Calculated properties

Calculations on HfSnS3Se (Imm2) with PET-OMAD-S (machine-learned potential) yield a formation energy per atom of -0.93 eV per atom. Calculations on the (100) surface of BaCaCdSb2 (Cmc2_1) (t_film = 4.7 Å) with WC (remark: doubtful: it includes the strain energy of another functional's geometry) yield a surface energy of 0.77 J/m^2. With HSE, we obtain for Te substituting for Se (next to 4 Cd) in Cd2ZnS2Se (R3) (1 in 4) an energy of substitution of 0.76 eV. Calculations on a neutral Li vacancy in layered LiMoO2 (R-3m) (28-atom cell) with GGA-PBEsol (remark: doubtful: a reported test of magnetic order or of stability may not show what is said of it) yield a density of electronic states g(E) within roughly 0.4 eV on either side of the Fermi level of 0.311 states/eV per atom. With HSE, we obtain for a slab cut parallel to the (100) plane of Ta2NbAl2 (around 14 Å in thickness, indices relative to the ordered structure's axes, outermost Al exchanged for Ga) a calculated band-gap energy of 0.00 eV. Calculations on the (11-20) surface of CuGaTe2 (P3m1) (4.2 Å film) with GGA-PBEsol yield an electron affinity χ of 3.49 eV. With SCAN+rVV10, we obtain for a slab cut parallel to the (110) plane of LaZrPd2 (film thickness ~7 Å, plane indexed on the ordered lattice) a calculated band-gap energy of 0.00 eV. With GGA-PBEsol, we obtain for the (100) surface of Ag2SnSTe2 (Cmc2_1) (t_film = 13.2 Å) a calculated lowest direct bandgap of 0.283 eV. Calculations on the (100) surface of FrCdP (P4/nmm) (20.2 Å film) with HSE yield a surface energy of 0.36 J/m^2. With r²SCAN+D3(BJ)-ATM, we obtain for a neutral calcium monovacancy (site 1 of 2) in Ca2ZrSnN4 (P2/m) (supercell of 32 atoms) (remark: doubtful: the moment doesn't fit the electron count, so bands are partly filled on this k-mesh) a net μ_spin per cell of 1.778 μ_B and a largest local magnetic moment (spin contribution) of 0.288 μ_B. Calculations on a neutral Nb-on-Zr antisite in ZrNb5N6 (R32) (48-atom cell, from the pure elements) with HSE (remark: doubtful: it includes the strain energy of another functional's geometry) yield a ΔEf of 1.00 eV. Calculations on Sb substituting for Te in CuAlSeTe (Cc) (1 in 8) with HSE (remark: doubtful: it includes the strain energy of another functional's geometry) yield an energy of substitution of 1.79 eV. With HSE, we obtain for Li4La3SbO8 (I4mm) a hole conductivity effective mass (directional harmonic mean) of 0.192 m_0. Calculations on Cr substituting for Pt in PtMn (P4/mmm) (1 in 16) with HSEsol yield a density of electronic states g(E) within roughly 0.4 eV on either side of the Fermi level of 0.284 states/eV per atom, a spin polarization around the Fermi energy of 3.23 %, a net μ_spin per cell of 4.393 μ_B and a largest local magnetic moment (spin contribution) of 4.239 μ_B. With MACE-MPA-0 (machine-learned potential), we obtain for the (110) surface of GaAlGe (F-43m) (t_film = 8.8 Å) a surface energy of 0.48 J/m^2. With HSE, we obtain for a nitrogen-for-sulfur substitution in TiNb3S6 (P6_322) (1 out of 24) a density of electronic states g(E) within roughly 0.4 eV on either side of the Fermi level of 0.077 states/eV per atom, a spin polarization around the Fermi energy of 24.11 %, a net μ_spin per cell of 3 μ_B and a largest local magnetic moment (spin contribution) of 0.861 μ_B.